bilayer of HfSSe (S-Hf-Se from the bottom) on GaSe with its upper layer shifted 5/6 of the cell's long diagonal from AbbA AcB stacking, sites lettered from the bottom, anions in capitals, strained to a common lattice, AbbA BaC is at 1/3 | r2SCAN+rVV10 (remark: not checked against measurements) | energy with respect to the AbbA BaC stacking configuration 35.09 meV per unit cell | d_int (distance between the layers' facing atomic planes) 3.508 Å | potential step (top vacuum minus bottom vacuum) -123.8 mV
bilayer of PtSSe (Se-Pt-S from the bottom) on GaS midway between AbbA BaC and AbbA CbA stacking, sites lettered from the bottom, anions in capitals, strained to a common lattice | rev-vdW-DF2 (remark: not checked against measurements; sensitive to the choice of valence shells) | energy with respect to the AbbA BaC stacking configuration 14.02 meV per unit cell | d_int (distance between the layers' facing atomic planes) 3.246 Å
AbbA AcB-stacked SnSSe/GaSe heterobilayer with SnSSe on top, ordered Se-Sn-S from the bottom, sites lettered from the bottom, anions in capitals, strained to a common lattice | optB86b-vdW (remark: not checked against measurements; sensitive to the choice of valence shells) | energy with respect to the AbbA BaC stacking configuration 73.91 meV per unit cell | d_int (distance between the layers' facing atomic planes) 3.811 Å